AlB₇N₈ (No. 42) (at 2 GPa) was studied in r2SCAN+D3(BJ), where its longest distance from Al to its first shell of neighbours equals 1.648 Å and its change in volume equals -4.560 %. Ga₃Al₃P₅As (No. 25) (+1% uniaxial strain along [100]) was studied in DFT (PBE), where its longest distance from Al to its first shell of neighbours equals 2.464 Å and its mean transverse strain equals -0.236 %. Within DFT (r2SCAN), AlB₂N₃ (No. 36) (at 8 GPa) is found to have a longest distance from Al to its first shell of neighbours of 1.844 Å and a change in volume of -2.570 %. InGa₂Al₂Sb₅ (No. 44) (at 4 GPa) was studied in DFT (PBEsol), where its longest distance from Al to its first shell of neighbours equals 2.617 Å and its change in volume equals -6.535 %. Mg3Al4 (C2/m) (+1% biaxial strain in the (001) plane) was studied in DFT-LDA, where its longest distance from Al to its first shell of neighbours equals 3.162 Å and its strain normal to the (001) plane equals -0.872 %. Ga₃AlN₄ (No. 8) (-1% biaxial strain in the (010) plane) was studied in DFT (PBE), where its longest distance from Al to its first shell of neighbours equals 1.914 Å and its strain normal to the (010) plane equals 0.632 %. Within DFT (r2SCAN), In₂GaAl₂Sb₅ (No. 8) (-1.5% biaxial strain in the (001) plane) is found to have a longest distance from Al to its first shell of neighbours of 2.684 Å and a strain normal to the (001) plane of 1.207 %. Within DFT (PBE), PtNiCu₂Al₄ (No. 47) (-1% biaxial strain in the (001) plane) is found to have a longest distance from Al to its first shell of neighbours of 3.195 Å and a strain normal to the (001) plane of 1.327 %.